Q: What does HSE06 hybrid DFT give for a neutral P interstitial in K2NaInP2 (space group C2/c) (24-atom cell, from the pure elements) (remark: doubtful: it includes the strain energy of another functional's geometry)?
A: The E<sub>f</sub> is 1.4 eV.

Q: What does SevenNet-l3i5+D3(BJ) (machine-learned potential) give for a neutral vacant Se site (site 5 of 5) in trigonal W<sub>3</sub>MoS<sub>3</sub>Se<sub>5</sub> (space group #156) (supercell size: 36 atoms, reference: pure elements)?
A: The E<sub>f</sub> is 2.5 eV.

Task: estimate the SevenNet-l3i5 (machine-learned potential) result for neutral interstitial Rb in monoclinic CsRbTe<sub>3</sub> (space group #9) (supercell size: 30 atoms, reference: pure elements).
Answer: E<sub>f</sub> -0.7 eV

Task: estimate the DFT (PBEsol) result for a neutral Sn interstitial in CoSn8 (space group P31m) (27-atom cell, Co-rich) (remark: doubtful).
Answer: E<sub>f</sub> 0.1 eV

Task: estimate the SevenNet-0 (machine-learned potential) result for neutral H at an interstitial site in hexagonal Ti<sub>2</sub>PBi (space group #194) (supercell size: 32 atoms, reference: pure elements).
Answer: E<sub>f</sub> -0.3 eV

Q: What does SOGGA give for a neutral vacant Nb site (16-fold site) in monoclinic Ta<sub>2</sub>Nb<sub>4</sub>Si<sub>5</sub> (space group #15) (supercell size: 44 atoms, reference: pure elements) (remark: doubtful: it includes the strain energy of another functional's geometry)?
A: The E<sub>f</sub> is 3.6 eV.

Q: What does mBEEF give for a neutral vacant Nb site in hexagonal LuNbN<sub>2</sub> (space group #194) (supercell size: 32 atoms, reference: pure elements)?
A: The E<sub>f</sub> is 4.7 eV.

Q: What does LAK give for a neutral Nb antisite on the Fe site in tetragonal Nb<sub>4</sub>FeP (space group #124) (supercell size: 24 atoms, reference: pure elements) (remark: doubtful: it includes the strain energy of another functional's geometry)?
A: The E<sub>f</sub> is 2.1 eV.